Calculated properties

Task: estimate the DFT-r2SCAN result for Mg impurity at the Σ9 (114)[1-10] symmetric tilt grain boundary in face-centered cubic Cu (substituting for Cu 1.0 Å from the boundary plane, one solute atom per 1.08 nm²) (remark: this method missed its lab check).
Answer: E_seg vs. substitutional solute in bulk Cu (E_seg < 0: segregation favored) -0.09 eV

Task: estimate the DFT-r2SCAN result for Zr at the coincidence interface of Cu(111) with Al-terminated wurtzite AlN(0001) (substituting for Cu 1.2 Å from the interface plane, one solute atom per 0.72 nm², matched at 13:9 surface cells, rotated by 13.9°, AlN strained by -2.2% and -2.2%) (remark: not checked against measurements; an idealized interface, with no sites tried inside the AlN).
Answer: E_seg vs. substitutional solute in bulk Cu (E_seg < 0: segregation favored) -0.24 eV

Q: What does DFT-r2SCAN give for scandium at the coincidence-lattice interface of copper (111) with the nitrogen-terminated (111) face of TiN (substituting on the most compressed Cu site, one solute atom per 0.66 nm², matched at 4:3 surface cells, rotated by 30°, TiN strained by -2.4% and -2.4%) (remark: not checked against measurements; an idealized interface, with no sites tried inside the TiN; the two sides sheared, so it depends on the coverage)?
A: The E_seg vs. substitutional solute in bulk Cu (E_seg < 0: segregation favored) is -0.16 eV.

Task: estimate the DFT-r2SCAN result for Ag at the Cu(111)/α-Al₂O₃(0001) coincidence interface with O-terminated α-Al₂O₃ (substituting on the most open Cu site, one solute atom per 0.72 nm², matched at 13:4 surface cells, rotated by 13.9°, Al2O3 strained by -4.2% and -4.2%) (remark: not checked against measurements; an idealized interface, with no sites tried inside the Al2O3; the host has moments that may be an artifact).
Answer: E_seg vs. substitutional solute in bulk Cu (E_seg < 0: segregation favored) -0.14 eV

Q: What does r2SCAN+rVV10 give for Mg at the coherent interface of Cu(111) with two sheets of h-BN (one solute atom per 0.66 nm², matched at 1:1 surface cells, rotated by 0°, BN strained by 0.7% and 0.7%) (remark: not checked against measurements; an idealized interface, with no sites tried inside the BN)?
A: The solute segregation energy to the lowest-energy site from a substitutional site in bulk Cu (negative if bound) is -0.53 eV.

Task: estimate the DFT-r2SCAN result for Mg at the Cu(111)/Ta-terminated rock-salt TaN(111) coincidence interface (substituting on the most open Cu site, one solute atom per 0.72 nm², matched at 13:9 surface cells, rotated by 13.9°, TaN strained by -2.3% and -2.3%) (remark: not checked against measurements; an idealized interface, with no sites tried inside the TaN; the partner has distorted).
Answer: E_seg vs. substitutional solute in bulk Cu (E_seg < 0: segregation favored) 0.07 eV

Q: What does DFT-r2SCAN give for As at the coincidence interface of Cu(111) with β-Si3N4(0001) (most stable interstitial site, one solute atom per 0.50 nm², matched at 9:1 surface cells, rotated by 0°, Si3N4 strained by -0.3% and -0.3%) (remark: not checked against measurements; an idealized interface, with no sites tried inside the Si3N4)?
A: The E_seg vs. substitutional solute in bulk Cu (E_seg < 0: segregation favored) is 0.61 eV.

Q: What does DFT-r2SCAN give for Y at the coincidence interface of Cu(111) with Ta-terminated trigonal Ta2N(0001) (substituting on the most open Cu site, one solute atom per 0.72 nm², matched at 13:9 surface cells, rotated by 13.9°, Ta2N strained by -1.2% and -1.2%) (remark: not checked against measurements; an idealized interface, with no sites tried inside the Ta2N)?
A: The E_seg vs. substitutional solute in bulk Cu (E_seg < 0: segregation favored) is 0.24 eV.